DFT results

According to r2SCAN+rVV10, the band of the O-H stretch of weakly hydrogen-bonded OH bonded to Si (the 3rd highest in wavenumber of 3 such; one mode per cell) at the reacting site after the step Zr-O-H* + HfCl4 → Zr-O-HfCl3* + HCl (earlier: ZrCl4 binds at O-H and loses Cl as HCl, then H2O replaces the grafted group's Cl with OH, releasing HCl (three times)) on α-cristobalite SiO$_2$(101) with a single-silanol density of 4.9 nm⁻² (computational cell 1.6 nm² in area) (remark: such values missed their lab check in r2SCAN+rVV10; the product may have lower forms) has a wave number (harmonic) of 3636 cm^-1 and a harmonic frequency ω of the deuterated analog (D for H) of 2648 cm^-1.